Computed values

The etch step H2O2(g) → H2O (near the surface, with no covalent bond to it) + O (on the site's own Si and its neighbour Si), with the surface's Si-Si parted (the first reaction of H2O2 near the Si-Si back bond of (*O)(*Si)(*SiH)SiH; O inserted in one of its back bonds) on Si(100)-(2×1), with one H on each dimer atom (1.18 nm² cell) was studied in RPBE//r2SCAN+rVV10 (remark: r2SCAN+rVV10 missed its lab check on barriers; another bond may react more easily), where its activation barrier (from the adsorbed state) equals 0.48 eV, its transition-state energy (relative to the separated reactants) equals 0.56 eV, its reverse barrier equals 5.43 eV and its overall barrier (largest rise from any state to a later one) equals 0.56 eV. Within HSE06 on r2SCAN+rVV10 geometries, Ce substituting for Hf at the 180° domain wall on (010) in ferroelectric orthorhombic (Pca2_1) Hf0.5Zr0.5O2 (with the tetragonal pattern reversed and the polar layers in register, which is locally Pbca, cations ordered in planes that alternate along c, charge 0, defect at (0, 0, 0) of the non-polar parent's cell, one defect per 53 Å² of wall, wall moving with oxygen crossing the cation plane) (remark: not checked against measurements) is found to have a barrier for the wall to step through the defect (easier direction) of 0.922 eV, a barrier for the wall to step through the defect (harder direction) of 0.967 eV, a highest overall climb for the wall to pass the defect (easier direction) of 0.952 eV, a highest overall climb for the wall to pass the defect (harder direction) of 0.967 eV and a barrier for the same area of wall without the defect of 0.849 eV. Within DLPNO-CCSD(T)/CBS//B3LYP-D4 plus ωB97M-V/SMD solvation, Si-N bond scission by aqueous NH3 in SiF3-NHSiH3 (a model cluster for Si3N4) (3 further explicit waters, etchant at 1 mol/L, associative path) (remark: this method missed its lab check) is found to have a Gibbs energy of the fourth transition state relative to the separated reactants (Si-N breaks, 25 °C) of 0.8 kJ/mol and a Gibbs energy of the product complex relative to the separated reactants (25 °C) of -18.8 kJ/mol. Within HSE06, N_i in alpha-alumina [R-3c] (charge +1, spin 1, about C1 symmetry, nucleus: O with 4 Al at 1.85 to 2.00 Å, 2.34 Å from the atom with the most spin) (remark: a lower, rearranged state exists; the ground state is unsure) is found to have an isotropic ¹⁷O hyperfine coupling a of -8.02 MHz, an axial ¹⁷O hyperfine coupling b (A∥ = a + 2b) of -4.02 MHz, a quadrupole coupling eQVzz/h of ¹⁷O of 2.08 MHz, a field-gradient asymmetry η of 0.56, a net spin on the atom (in its Voronoi cell) of 0.043 electrons and a net s spin on the atom (in its PAW sphere) of 0.002 electrons. Within scalar-relativistic r2SCAN, an isolated pair of neutral Ti and Cu atoms (lowest electronic state found, relative to the separate atoms) (remark: not checked against measurements) is found to have an interaction energy (0.5 Å apart) of 1114.2 eV, an interaction energy (0.6 Å apart) of 575.0 eV and an interaction energy (0.7 Å apart) of 319.5 eV. The reaction HfCl4 → HfCl3* + Cl* at a full inhibitor layer of butanoic acid (bound by nPrCOOH → C4H7O* + O* + ½ H2; 4.0 per nm²), less one molecule per cell, on bare W(110) (1.48 nm² cell, gas at 10 Pa) was studied in transition-state theory on rev-vdW-DF2//r2SCAN+rVV10 (remark: not checked against measurements; from a constrained structure, not a true saddle; the inhibitors move aside, over an unknown barrier; with estimated vibrations), where its log10 of the reverse rate constant in s⁻¹ (250 °C) equals 12.5 and its log10 of the forward rate per site in s⁻¹, ignoring the reverse reaction (250 °C) equals 4.1. near-interface Ge dangling bond (back bonds: 2 Ge, 1 O) in SiO2 on Ge(001) (0.6 Å into the Ge from interface 1, total charge 0, reaction: Ge• + HF → Ge-F + H) was studied in r2SCAN+rVV10 (remark: one path at one site in one model; the released atom ends up bonded, not free; not checked against measurements), where its energy of the final state relative to the neutral dangling bond alone and HF in the gas equals 0.05 eV and its reaction energy from separated reactants to separated products equals 0.87 eV. Within r2SCAN, glassy Ta50Si20N30 (without spin, neighbours within 0.45 Å of the summed covalent radii) (remark: a learned potential made the glass) is found to have a mean N-Si distance of 1.83 Å, a mean Si-Si distance of 2.49 Å, a mean N-Ta distance of 2.17 Å, a mean Si-Ta distance of 2.73 Å and a mean Ta-Ta distance of 3.19 Å. Within rev-vdW-DF2, hydrogen transfer from adsorbed C2H6 to the Si-terminated TiSi(210) surface (b < c < a setting) to form adsorbed C2H5 (remark: this method missed its lab check) is found to have an activation barrier from the adsorbed reactant of 1.09 eV and an energy of the transition state relative to the gas-phase reactant of 0.73 eV. tetragonal (P42/nmc) Hf0.5Zr0.5O2 with Y on 6.25% of the cation sites and compensating vacancies on 1.56% of the O sites (clamped to the polar phase's (111) plane at +1% biaxial strain, in its own lowest orientation, one quasi-random Hf15Zr15Y2O63 cell) was studied in HSE06 on r2SCAN+rVV10 geometries (remark: not checked against measurements; the tetragonal cell is distorted, and is tetragonal only on average), where its calculated band gap (counting any defect levels) equals 5.68 eV. Within HSE06 on r2SCAN+rVV10 geometries, monoclinic (P21/c) ZrO2 (clamped to the polar phase's (011) plane at +1% biaxial strain, in its own lowest orientation) (remark: not checked against measurements) is found to have a calculated band gap of 5.34 eV. Within ωB97M-V//r2SCAN+rVV10, the reaction N-H* + SiHCl3 → N-SiHCl2* + HCl on amorphous Si3N4 with 4.3×10¹⁴ cm⁻² NH2 and 4.3×10¹⁴ cm⁻² NH (1.16 nm² cell) (remark: not checked against measurements; its edge-sharing tetrahedra may be unusually reactive; one patch of a glass that a learned potential made; the adsorbed by-product has given its proton to another atom; the slab has a lower form) is found to have a reaction energy (from the separated reactants to the adsorbed products) of -0.99 eV and a desorption energy of the gaseous product of 0.79 eV. the reaction Ru(C6H6)(chd)* → Ru(cyclo[CCHCHCHCHCH])(chd)* + H* on Ru(0001) precovered with 7.5 H per nm² (1.59 nm² cell, chd: 1,3-cyclohexadiene) was studied in RPBE//rev-vdW-DF2 (remark: the reactant is unbound in this method, so this means little), where its activation barrier from the adsorbed reactant equals 0.58 eV. Within ωB97X-D3(BJ), gaseous B(OiPr)3 (name: triisopropoxyborane) is found to have a B-O distance (center to ligand) of 1.369 Å and a O-B-O angle of 120 degrees. Within r2SCAN on r2SCAN+rVV10 geometries, a Ga atom (bonded to 3 C, and to N of the surface) of intact adsorbed GaEt3 on bare TiN(100) (coverage 0.86 per nm²) (remark: the hole is probably overscreened in this small cell) is found to have a Bader charge of Ga (with the core hole, counting its charge) of 1.47 e and an adsorbate's gain of Bader electrons with the core hole (which overstates the charge transfer) of 0.47. an intermediate species in the vapor-phase ligand exchange of Rh(CH2CHCH2)3 with AlCl3 producing Rh(CH2CHCH2)2Cl and Al(CH2CHCH2)Cl2 (singlet, with both the old and the new bonds) was studied in ωB97X-D3(BJ), where its Rh-C distance (bond that the reaction breaks) equals 2.35 Å, its Rh-C Mayer bond order (bond that the reaction breaks) equals 0.72, its Al-Cl distance (bond that the reaction breaks) equals 2.23 Å, its Al-Cl Mayer bond order (bond that the reaction breaks) equals 0.72, its Rh-Cl distance (bond that the reaction forms) equals 2.47 Å and its Rh-Cl Mayer bond order (bond that the reaction forms) equals 0.48. Within r2SCAN+rVV10, the reaction [C5H9O2]* + HfCp(NMe2)3 → NMe2* + [C5H9O2]Hf(C5H5)(NMe2)2 (HfCp(NMe2)3 = (cyclopentadienyl)tris(dimethylamido)hafnium) at a full inhibitor layer of pivalic acid (bound by tBuCOOH + OH* → C5H9O2* + H2O; 2.8 per nm²) on a-SiO2 (4.1 OH/nm²) (1.45 nm² cell) (remark: not checked against measurements; one patch of a glass that a learned potential made; the slab has a lower form) is found to have a reaction energy (from the separated reactants to the adsorbed products) of -1.17 eV and a reaction energy (from the separated reactants to the separated products) of -0.89 eV. Within r2SCAN ΔSCF on r2SCAN+rVV10 geometries, an O atom (bonded to 2 Si and Ti of the surface) of reacted O3 (split into 3 × O (on Si and Ti)) on bare TiSi2 (001) substrate (C54 phase) (coverage 0.64 per nm²) (remark: its lab check passed, but had no case like this; the thin slab distorts; the surface is metastable, as it has a lower form; other products may be lower) is found to have a core-level O 1s binding energy (from the Fermi level, calibrated to one measured line) of 531.66 eV. Within HSE06-D3(BJ)//r2SCAN+rVV10, the reaction O-H* + SiH3(NiPr2) → O-SiH3* + HNiPr2 (first ligand exchange) on a-InGaZnO4 with 6.9 OH/nm² (1.16 nm² cell) (remark: r2SCAN+rVV10 missed its lab check on barriers; a higher saddle may lie on the way; one patch of a glass that a learned potential made) is found to have an activation barrier (from the adsorbed state) of 0.65 eV, a transition-state energy (relative to the separated reactants) of -0.34 eV and an overall barrier (largest rise from any state to a later one, desorption included) of 0.65 eV. the Si adatom on Si/Ta-terminated CuAl2-type Ta2Si(110) (ideal cut, lowest-energy termination) was studied in PBEsol (remark: the same calculation in r2SCAN missed its lab check on pure metals' adatoms; this ideal face wouldn't be stable in equilibrium), where its migration barrier (along [001]) equals 1.14 eV and its migration barrier (across [001]) equals 1.14 eV. The reaction O-H* + HfCp(NMe2)3 → O-Hf(C5H5)(NMe2)2* + HNMe2 (HfCp(NMe2)3 = (cyclopentadienyl)tris(dimethylamido)hafnium) at a full inhibitor layer of 2,2,6,6-tetramethyl-3,5-heptanedione (enol) (bound by Hthd + OH* → C11H19O2* + H2O; 1.7 per nm²), less one molecule per cell, on a-HfO2 (6.7 OH/nm²) (1.19 nm² cell) was studied in rev-vdW-DF2//r2SCAN+rVV10 (remark: not checked against measurements; one patch of a glass that a learned potential made), where its transition-state energy (relative to the separated reactants) equals -0.55 eV, its activation barrier (from the adsorbed state) equals 0.36 eV, its shift of the transition-state energy by the inhibitor (inhibited less uninhibited surface, each at its best site) equals 0.85 eV, its reaction energy (from the separated reactants to the adsorbed products) equals -1.30 eV and its reaction energy (from the separated reactants to the separated products) equals -1.16 eV. Within rev-vdW-DF2//r2SCAN+rVV10, the reaction Li* + F* + HCOOH(g) → Li(HCOO)* + HF(g) at a top Li atom (originally bonded to 5 F) on LiF(100) (1.18 nm² cell) (remark: not checked against measurements) is found to have a reaction energy of the ligand's uptake of 0.63 eV. Within r2SCAN ΔSCF, the V_Ca–H_i center in cubic calcium fluoride (CaF2) [Fm-3m] (charge -1, atom: F with 1 H at 1.11 Å, 1 F at 2.26 Å and 3 Ca at 2.48 to 2.53 Å, 1.1 Å from the defect) (remark: such values missed their lab check, which had only other elements) is found to have a core-level F 1s binding-energy shift (relative to the perfect crystal) of 1.19 eV, an initial-state part of the F 1s shift (relative to the perfect crystal) of 0.88 eV and a final-state (screening) part of the F 1s shift (relative to the perfect crystal) of 0.31 eV. Within B2GP-PLYP-D3(BJ)//ωB97X-D3(BJ), the gas-phase dissociative electron attachment e⁻ + SnHF2 → SnF2⁻ + H (remark: not checked against measurements) is found to have a thermochemical threshold energy at 0 K of -0.36 eV. An O atom (bonded to 2 In and 2 Zn at 1.98 to 2.14 Å) in amorphous InGaZnO_x (In/Ga/Zn molar ratio 10/1/1) (defect-free, quenched sample 4) was studied in LAK on r2SCAN geometries (remark: such values missed their lab check; a learned potential made the glass), where its quadrupole coupling C_Q of ¹⁷O equals -1.74 MHz. Mg_Ga in zinc-blende gallium arsenide [F-43m] (charge -1, no free-carrier scattering) was studied in r2SCAN + T-matrix and Boltzmann transport (remark: this method missed its lab check on dopants that give free carriers; the defect's scattering is probably a little low), where its threshold defect concentration (lowering the lattice thermal conductivity at 300 K by 10%) equals 2.7e+19 cm⁻³ and its threshold defect concentration (lowering the lattice thermal conductivity at 300 K by 50%) equals 3.9e+20 cm⁻³. Within B2GP-PLYP-D3(BJ)//ωB97X-D3(BJ), the gas-phase dissociative ionization e⁻ + IrMeCl → IrCl⁺ + CH3 + 2 e⁻ (remark: not checked against measurements; a ground state's spin is unsure) is found to have a thermochemical threshold energy at 0 K of 11.77 eV. Within B2GP-PLYP-D3(BJ)//ωB97X-D3(BJ), the gas-phase dissociative electron attachment e⁻ + NiCl2(OMe2) → NiCl2⁻ + Me2O (remark: not checked against measurements) is found to have a thermochemical threshold energy at 0 K of -2.44 eV. Within optB88-vdW//rev-vdW-DF2, the surface reaction MoI(ads) + H(ads) → Mo(ads) + HI(ads) on Mo(321) (remark: this method puts whole depositions too far uphill) is found to have a reaction energy (each species adsorbed separately) of 2.57 eV. Ta2AlC MAX phase [P63/mmc] was studied in RPBE, where its lattice constant a equals 3.1092 Å and its lattice constant c equals 14.0318 Å. Experiment gives Ta2AlC (P63/mmc) a = 3.07, c = 13.8 Å (MAX phase). Within PBEsol, a Ti vacancy in a stack of orthorhombic Hf0.5Zr0.5O2 between TiN(111) electrodes (in the electrode's outer plane at interface 1, at a site bonded to 3 N + 1 O + 1 Zr, 6.3×10¹³ per cm²) (remark: one site in one model; the defect moves or rebonds away from this site; includes another atom's leaving its site; includes a wider rearrangement of the stack; not checked against measurements) is found to have a formation energy at the electrode's Fermi level (against hcp Ti) of 1.07 eV. Interstitial C in zinc-blende InP [F-43m] was studied in r2SCAN+rVV10 (remark: this charge state isn't settled), where its Bader charge of the C atom (defect charge +2) equals -1.54 e and its Bader charge of the C atom (defect charge 0) equals -1.56 e.